{"formula": "an O vacancy with added 2 H near the interface of amorphous HfO2 on amorphous SiO2", "case": "1.5 Å into the amorphous SiO2 from interface 1", "xc": "HSE", "remark": "one site in one model; this method missed its lab check", "isotropic 177Hf hyperfine parameter at the most spin-polarized atom in charge state +1 [MHz]": 250.8}
{"formula": "interstitial H near the interface of amorphous La2O3 on amorphous HfO2", "case": "5.2 Å into the amorphous HfO2 from interface 1, bonded to 1 O at charge +1, bonded to 3 Hf at charge -1", "xc": "HSE", "remark": "one site in one model; the H stays a proton, with its electrons on the stack's own atoms; this method missed its lab check", "isotropic 177Hf hyperfine parameter at the most spin-polarized atom in charge state 0 [MHz]": 207.2}